Simulation summary

DFT-PBEsol gives orthorhombic Mg$_5$Si$_3$ (Fmmm) a density of states within about 0.4 eV of the Fermi level of 0.350 states/eV per atom.
DFT (LDA) predicts that cubic RuPd$_7$ (Fm$\bar{3}$m) has a density of states within about 0.4 eV of the Fermi level of 1.597 states/eV per atom.
r²SCAN+rVV10 gives tetragonal LaAl$_3$Si (I4mm) a density of states within about 0.4 eV of the Fermi level of 0.423 states/eV per atom.
DFT-HSE06 gives a Nb atom occupying a Pd lattice site (NbPd) in trigonal TiPdGe (P31m) (1 out of 9) (remark: doubtful: the average over energy may be far from the value at the Fermi level itself, and can even change the other way) a density of states within about 0.4 eV of the Fermi level of 0.381 states/eV per atom.
DFT-r2SCAN gives a Sn atom occupying an As lattice site (SnAs) in orthorhombic Sr$_5$Si$_2$As (Fmmm) (1 out of 4) a density of states within about 0.4 eV of the Fermi level of 0.321 states/eV per atom.
DFT-PBEsol predicts that cubic MgRhSb (F$\bar{4}$3m) has a density of states within about 0.4 eV of the Fermi level of 0.583 states/eV per atom.
DFT-r2SCAN predicts that an Ag atom occupying an In lattice site (AgIn) in tetragonal Ca$_5$In (P4/mmm) (1 out of 4) has a density of states within about 0.4 eV of the Fermi level of 0.906 states/eV per atom.
DFT-PBEsol gives a neutral C interstitial in trigonal BaSi2 (P-3m1) (27-atom cell) a density of states within about 0.4 eV of the Fermi level of 0.394 states/eV per atom.
DFT (LDA) predicts that an As atom occupying a N lattice site (AsN) (site 3 of 4) in monoclinic In$_5$GaN$_4$Sb$_2$ (Cm) (25% As doping) has a density of states within about 0.4 eV of the Fermi level of 0.189 states/eV per atom.
DFT-r2SCAN predicts that monoclinic Ni$_2$Fe$_2$Pd$_3$ (Cm) has a density of states within about 0.4 eV of the Fermi level of 0.845 states/eV per atom, a spin polarisation near the Fermi level of -64.38 % and a largest spin moment on one atom of 3.115 μB.
DFT-r2SCAN predicts that tetragonal BaLa$_2$Zn$_3$ (P4/mmm) has a density of states within about 0.4 eV of the Fermi level of 0.848 states/eV per atom.
HISS gives an In atom occupying a Sn lattice site (InSn) in cubic inverse perovskite Ba$_3$SnN (1 out of 8) a density of states within about 0.4 eV of the Fermi level of 0.961 states/eV per atom.